Simulation summary

Task: estimate the DFT-r2SCAN result for Zr2TaWN2 (P4mm).
Answer: electronic density of states near the Fermi level (within about 0.2 eV) 0.798 states/eV per atom

Task: estimate the DFT-PBEsol result for AuGa2 (Fm-3m, no. 225) (under biaxial strain of -1.5% in the (001) plane).
Answer: volumetric mass density 10.01 g/cm3, nearest-neighbor distance averaged over all atoms 2.628 Å, distance from gold to the closest atom in its first coordination shell 2.628 Å, longest Au–neighbour distance in the first coordination sphere 2.628 Å and lattice strain perpendicular to the (001) planes 2.100 %